First-principles data

## reaction Co(Me-amd)* → Co(CH3NC(CH3)NCH2)* + H* on Co/Si-terminated CoSi(100), Me-amd: N,N'-dimethylacetamidinate
harmonic transition-state theory on r2SCAN+rVV10//rev-vdW-DF2 results
remark: the same calculation in rev-vdW-DF2 missed its lab check on barriers; the energy of spin polarization is rev-vdW-DF2's; the barrier may be too low, as DFT didn't follow the whole path; the slab's lower magnetic state isn't used
log10 of the forward rate constant in s⁻¹ at 200 °C: 10.1
log10 of the forward rate constant in s⁻¹ at 300 °C: 10.8
log10 of the forward rate constant in s⁻¹ at 400 °C: 11.3

## reaction HCO* → CO* + H* on Rh(111) precovered with 6.0 CO per nm², in-plane cell area 1.01 nm²
harmonic transition-state theory on r2SCAN+rVV10//rev-vdW-DF2 results
remark: the same calculation in rev-vdW-DF2 missed its lab check on clean surfaces' barriers; the slab's lower magnetic state isn't used
log10 of the forward rate constant in s⁻¹ at 200 °C: 9.2
log10 of the forward rate constant in s⁻¹ at 300 °C: 9.9
log10 of the forward rate constant in s⁻¹ at 400 °C: 10.4
log10(k_rev/s⁻¹) at 300 °C, per site at unit coverages: 0.0

## CH3NCH2* → CH3NCH* + H* on the Si-terminated CoSi2(111) surface
harmonic transition-state theory on optB88-vdW//rev-vdW-DF2 results
remark: the same calculation in rev-vdW-DF2 missed its lab check on barriers
log10 of the forward rate constant in s⁻¹ at 200 °C: 6.4
log10 of the forward rate constant in s⁻¹ at 300 °C: 7.8
log10 of the forward rate constant in s⁻¹ at 400 °C: 8.7
log10(k_rev/s⁻¹) at 300 °C, per site at unit coverages: 5.9
log10 of the reactive sticking probability at 300 °C: 0.0

## surface reaction W(CH3)Cl4* + H* ⟶ WCl4* + CH4* on the W(110) slab
harmonic transition-state theory on r2SCAN+rVV10//rev-vdW-DF2 results
remark: the same calculation in rev-vdW-DF2 missed its lab check on barriers; the path may rise further; only an estimate, as no saddle converged
log₁₀(k_1/s⁻¹), forward step, per site with θ = 1 for each adsorbed reactant, T = 200 °C: -2.8
log₁₀(k_1/s⁻¹), forward step, per site with θ = 1 for each adsorbed reactant, T = 300 °C: 0.0
log₁₀(k_1/s⁻¹), forward step, per site with θ = 1 for each adsorbed reactant, T = 400 °C: 2.0
log10(k_rev/s⁻¹) at 300 °C, per site at unit coverages: 0.7

## reaction Al(CH3CH(CH2)CH3)2(acac)* → Al(CH3CH(CH2)CH3)(acac)* + CH3CH(CH2)CH3* on Al-terminated RuAl(100), acac: acetylacetonate
harmonic transition-state theory on rev-vdW-DF2 results
remark: this method missed its lab check on barriers
log10 of the forward rate constant in s⁻¹ at 200 °C: 3.9
log10 of the forward rate constant in s⁻¹ at 300 °C: 5.4
log10 of the forward rate constant in s⁻¹ at 400 °C: 6.5
log10(k_rev/s⁻¹) at 300 °C, per site at unit coverages: 3.4
log10 of the reactive sticking probability at 300 °C: 0.0

## reaction of surface-bound Mo(NH)F3 with one hydrogen adatom that leaves Mo(NH)F2 and HF adsorbed on the Mo/N-terminated (001) face of beta-phase Mo2N
harmonic transition-state theory on optB88-vdW//rev-vdW-DF2 results
remark: the same calculation in rev-vdW-DF2 missed its lab check on barriers
log₁₀(k_1/s⁻¹), forward step, per site with θ = 1 for each adsorbed reactant, T = 200 °C: -11.0
log₁₀(k_1/s⁻¹), forward step, per site with θ = 1 for each adsorbed reactant, T = 300 °C: -6.6
log₁₀(k_1/s⁻¹), forward step, per site with θ = 1 for each adsorbed reactant, T = 400 °C: -3.5
log10(k_rev/s⁻¹) at 300 °C, per site at unit coverages: 9.4

## the reaction cyclo[CCCH2CH2CCHCH2CH2]* → cyclo[CCCH2CH2CHCCH2CH]* + H* on Ir(211)
harmonic transition-state theory on RPBE//rev-vdW-DF2 results
log10 of the forward rate constant in s⁻¹ at 200 °C: 5.1
log10 of the forward rate constant in s⁻¹ at 300 °C: 6.5
log10 of the forward rate constant in s⁻¹ at 400 °C: 7.5
log10(k_rev/s⁻¹) at 300 °C, per site at unit coverages: 4.0

## the reaction CCCC* → CCC* + C* on Ru(0001)
harmonic transition-state theory on rev-vdW-DF2 results
remark: this method missed its lab check on barriers
log10 of the forward rate constant in s⁻¹ at 200 °C: 1.7
log10 of the forward rate constant in s⁻¹ at 300 °C: 3.6
log10 of the forward rate constant in s⁻¹ at 400 °C: 4.9
log10(k_rev/s⁻¹) at 300 °C, per site at unit coverages: -2.0

## reaction Al(iPr-amd)I* → Al(iPr-amd)* + I* on Al-terminated θ-CuAl2(001), iPr-amd: N,N'-diisopropylacetamidinate
harmonic transition-state theory on RPBE//rev-vdW-DF2 results
log10 of the forward rate constant in s⁻¹ at 200 °C: 7.8
log10 of the forward rate constant in s⁻¹ at 300 °C: 8.6
log10 of the forward rate constant in s⁻¹ at 400 °C: 9.2
log10(k_rev/s⁻¹) at 300 °C, per site at unit coverages: 10.3

## the reaction Hf(NH3)* → Hf(NH2)* + H* on Hf/N-terminated HfN(100)
harmonic transition-state theory on optB88-vdW//rev-vdW-DF2 results
remark: the same calculation in rev-vdW-DF2 missed its lab check on barriers; the program warned about an electronic state; the barrier may be too low, as DFT didn't follow the whole path
log10 of the forward rate constant in s⁻¹ at 200 °C: 10.5
log10 of the forward rate constant in s⁻¹ at 300 °C: 10.8
log10 of the forward rate constant in s⁻¹ at 400 °C: 11.0
log10(k_rev/s⁻¹) at 300 °C, per site at unit coverages: -2.9

## surface reaction CH3CH(CH3)NCCH2_ads → CH3CH(CH3)N_ads + CH2C_ads at the Al/Ni-terminated (110) surface of NiAl
harmonic transition-state theory on optB88-vdW//rev-vdW-DF2 results
remark: the same calculation in rev-vdW-DF2 missed its lab check on barriers
log10 of the forward rate constant in s⁻¹ at 200 °C: 2.3
log10 of the forward rate constant in s⁻¹ at 300 °C: 4.1
log10 of the forward rate constant in s⁻¹ at 400 °C: 5.4
log10(k_rev/s⁻¹) at 300 °C, per site at unit coverages: 1.1
log10 of the reactive sticking probability at 300 °C: -0.1

## N(CH3)2 transfer from adsorbed Si(CH3)3(N(CH3)2) to the Mo(110) surface (leaving adsorbed Si(CH3)3)
harmonic transition-state theory on optB88-vdW//rev-vdW-DF2 results
remark: the same calculation in rev-vdW-DF2 missed its lab check on barriers; a lower path, on which other bonds change too, may exist; only an estimate, as no saddle converged
log10 of the forward rate constant in s⁻¹ at 200 °C: 1.9
log10 of the forward rate constant in s⁻¹ at 300 °C: 3.7
log10 of the forward rate constant in s⁻¹ at 400 °C: 5.0
log10(k_rev/s⁻¹) at 300 °C, per site at unit coverages: -4.6
log10 of the reactive sticking probability at 300 °C: -4.6

## surface reaction SiCl3CH3_ads → CH3_ads + SiCl3_ads at the Ni/Si-terminated (111) surface of NiSi
harmonic transition-state theory on RPBE//rev-vdW-DF2 results
remark: only an estimate, as no saddle converged; the reactant is unbound in this method, so this means little
log10 of the forward rate constant in s⁻¹ at 200 °C: -4.9
log10 of the forward rate constant in s⁻¹ at 300 °C: -2.1
log10 of the forward rate constant in s⁻¹ at 400 °C: -0.1

## CH3CH2CH3* dissociation to CH3CH2CH2* + H* over Si-terminated HfSi(210) (lattice constants b < c < a)
harmonic transition-state theory on RPBE//rev-vdW-DF2 results
remark: the reactant is unbound in this method, so this means little
log10 of the forward rate constant in s⁻¹ at 200 °C: -0.6
log10 of the forward rate constant in s⁻¹ at 300 °C: 1.6
log10 of the forward rate constant in s⁻¹ at 400 °C: 3.2

## Cl* + Si3H8* → HCl* + SiH3SiH2SiH2* on Ru/Si-terminated CsCl-type RuSi(110)
harmonic transition-state theory on r2SCAN+rVV10//rev-vdW-DF2 results
remark: the same calculation in rev-vdW-DF2 missed its lab check on barriers; an adsorbate has partly split
log₁₀(k_1/s⁻¹), forward step, per site with θ = 1 for each adsorbed reactant, T = 200 °C: 1.5
log₁₀(k_1/s⁻¹), forward step, per site with θ = 1 for each adsorbed reactant, T = 300 °C: 3.4
log₁₀(k_1/s⁻¹), forward step, per site with θ = 1 for each adsorbed reactant, T = 400 °C: 4.7
log10(k_rev/s⁻¹) at 300 °C, per site at unit coverages: 10.7

## the reaction Al(CH3)2ClI* → Al(CH3)2I* + Cl* on Al-terminated Al3Ta(110)
harmonic transition-state theory on optB88-vdW//rev-vdW-DF2 results
remark: the same calculation in rev-vdW-DF2 missed its lab check on barriers; an earlier saddle may be higher
log10 of the forward rate constant in s⁻¹ at 200 °C: 6.8
log10 of the forward rate constant in s⁻¹ at 300 °C: 7.8
log10 of the forward rate constant in s⁻¹ at 400 °C: 8.6
log10(k_rev/s⁻¹) at 300 °C, per site at unit coverages: 7.9